PBEsol run on tetragonal RuPt4Pd [P4/mmm, #123] finished: elastic tensor component C33 = 379.1 GPa, elastic tensor component C44 = 113.4 GPa, ν_H = 0.336, longitudinal wave speed c_L in a polycrystal = 4.746 km s⁻¹, polycrystalline transverse sound velocity = 2.360 km s⁻¹, Debye temperature from elastic constants = 322.4 K
PBEsol run on TiNiSi-type TiPtGe finished: bulk modulus K = 189 GPa
HSE06 run on trigonal SnGe10Si [P3m1, #156], V_Ge^{0} (site 9 of 10), 48-atom simulation cell, with respect to the elemental phases (remark: doubtful: it includes the strain energy of another functional's geometry) finished: defect formation energy = 2.8 eV
EAM (force field) run on (10-11) trigonal Cu4Al surface [P-3m1, #164], 9.0 Å thick film finished: surface formation energy = 1.3 J/m2